First-principles data

Formula	Case	Theory	Remark	Principal ⁹⁵Mo hyperfine value (smallest in size) [MHz]	Principal ⁹⁵Mo hyperfine value (middle in size) [MHz]	Principal ⁹⁵Mo hyperfine value (largest in size) [MHz]	Core-polarization part of the isotropic ⁹⁵Mo hyperfine coupling [MHz]
tetragonal strontium titanium oxide	Mo_Ti center, charge -1, spin 3/2, about C4h symmetry, nucleus: Mo with 6 O at 2.02 Å, part of the defect and with the most spin	HSE	transition-metal guests' couplings missed their lab check; some of the distortion may be the host's own; the orbital term is left out, and may be large	73.7	73.7	73.9	13.5